First-principles data

BiSc3SeS [Pmmn] (superlattice with a 2 + 2 repeat) was studied in PBEsol, where its D(E) averaged from about 0.4 eV below to about 0.4 eV above EF equals 0.518 states/eV per atom.

Cd2Nb4TiZr [P-4m2] (superlattice with a 1 + 1 repeat) was studied in r²SCAN+D3(BJ)-ATM, where its average volume per atom equals 19 Å³ per atom.

Within HSE06, Ir4NiCoSi4 [P-3m1] (superlattice with a 1 + 1 repeat) is found to have an enthalpy of formation of -0.7 eV per atom.

Fe2Sr2As2N [C2/m] was studied in PBEsol+DMFT, where its largest lasting magnetic moment of any d shell in the paramagnetic regime equals 0.557 Bohr magnetons, its instantaneous d-shell moment (maximum over sites) equals 1.915 Bohr magnetons and its m*/m_band equals 1.591.

CVMo [P-3m1] (superlattice with a 2 + 2 repeat) was studied in PET-MAD-S 1.6 (machine-learned potential), where its elastic stiffness constant C44 equals 66.59 GPa, its νH equals 0.300, its longitudinal acoustic velocity (polycrystalline average) equals 7.051 km s⁻¹, its vt (polycrystal) equals 3.768 km s⁻¹ and its Debye temperature from elastic wave velocities equals 553.0 K.

CuFeSr2O4 [C2/m] (superlattice with a 2 + 2 repeat) was studied in r2SCAN (remark: not the ground state), where its calculated density equals 4.951 g/cm3, its average distance from each atom to its closest neighbor equals 1.978 Å, its a equals 15.51 Å, its b-axis length equals 3.627 Å, its lattice parameter c equals 8.556 Å and its cell angle beta (conventional cell) equals 91.19 deg.

Within PBEsol+D3(BJ), Ga2K2O2TeS [Pmm2] (superlattice with a 1 + 1 repeat) is found to have an average volume per atom of 22 Å³ per atom.

Within PBEsol, Cr4VNb [F-43m] (superlattice with a 1 + 1 repeat) is found to have a D(E) averaged from about 0.4 eV below to about 0.4 eV above EF of 1.204 states/eV per atom.

Hf2Sc4CuAu [Pmmm] (1 + 1 superlattice) was studied in rSCAN, where its theoretical band gap Eg equals 0.0 eV.

YLuTa2N4 [P-3m1] (3 + 3 superlattice) was studied in MACE-MPA-0 (machine-learned potential), where its enthalpy of formation equals -1.6 eV per atom.

rock-salt InAs [Fm-3m] was studied in r2SCAN, where its νH equals 0.302, its longitudinal acoustic velocity (polycrystalline average) equals 4.112 km s⁻¹, its vt (polycrystal) equals 2.191 km s⁻¹ and its Debye temperature from elastic wave velocities equals 256.3 K. Experimentally, InAs (F-43m) has a Poisson's ratio of 0.3, a longitudinal speed of sound of 4.2 km/s and a transverse speed of sound of 2.35 km/s. Experimentally, InAs (zinc blende, F-43m) has a Debye temperature of 247 K.

Within MS1, ZnMnZr2 [P4/mmm] is found to have a D(E) averaged from about 0.4 eV below to about 0.4 eV above EF of 0.652 states/eV per atom.

Co2Ir4MoTa [Pm] (superlattice with a 1 + 1 repeat) was studied in r2SCAN, where its average volume per atom equals 14 Å³ per atom.

Within TM, RhCuCo4Ti2 [P4/mmm] (superlattice with a 2 + 2 repeat) is found to have a net spin moment of 0.3 μ_B/atom.

Within HSE06, a 2D sheet of MnSeTe (remark: doubtful) is found to have a workfunction of 4.9 eV.

PbSnO2 [Pmn21] (superlattice with a 2 + 2 repeat) was studied in TASK, where its hole eff. mass (directional harmonic avg.) equals 1.268 m_e.